Simulation summary

r²SCAN+rVV10 gives NaSbSe2 in Pc a formation energy of -0.7 eV per atom. r²SCAN gives rhombohedral NaNbMoO$_6$ in R3, #146 a formation energy of -2.4 eV per atom. r²SCAN predicts that orthorhombic Ti$_2$NbSb in Ama2, #40 has a formation energy of -0.4 eV per atom. r²SCAN+rVV10 predicts that RbNb3O8 in Cmcm has a formation energy of -2.9 eV per atom.